| crystal | system | theory | remark | result |
|---|---|---|---|---|
| freestanding HfO2 membrane with (110) faces and 4 cation layers, derived from the centrosymmetric Pbcn polymorph | indexed with a = 4.9 Å, b = 5.7 Å, c = 5.2 Å, coverage of 3 H2O per 39 Å² on each surface | r2SCAN+rVV10 | not checked against measurements | out-of-plane distance between metal-ion layers 1 and 2, numbered from each free surface and averaged over the two 3.713 Å; out-of-plane distance between metal-ion layers 2 and 3, numbered from each free surface and averaged over the two 3.722 Å |
| freestanding Hf0.5Zr0.5O2 membrane with (101) faces and 12 cation layers, derived from the centrosymmetric Pbcn polymorph | Miller indices referred to a 4.9 × 5.7 × 5.2 Å cell, alternating Hf and Zr planes, clean surface | r2SCAN+rVV10 | not checked against measurements | d_1,2 (cation layers numbered from the higher-E_vac surface) 0.868 Å; d_2,3 (cation layers numbered from the higher-E_vac surface) 2.199 Å; d_3,4 (cation layers numbered from the higher-E_vac surface) 1.692 Å; d_4,5 (cation layers numbered from the higher-E_vac surface) 1.862 Å; d_5,6 (cation layers numbered from the higher-E_vac surface) 1.735 Å; d_6,7 (cation layers numbered from the higher-E_vac surface) 1.844 Å |
| free-standing ZrO2 slab (parent phase: antipolar orthorhombic Pbca, orientation: (011), cation layers: 8) | hkl relative to a 10.1 Å × 5.3 Å × 5.1 Å cell, unpassivated | r2SCAN+rVV10 | not checked against measurements | out-of-plane distance between metal-ion layers 1 and 2, numbered from each free surface and averaged over the two 1.644 Å; out-of-plane distance between metal-ion layers 2 and 3, numbered from each free surface and averaged over the two 1.885 Å; out-of-plane distance between metal-ion layers 3 and 4, numbered from each free surface and averaged over the two 1.821 Å; out-of-plane distance between metal-ion layers 4 and 5, numbered from each free surface and averaged over the two 1.835 Å |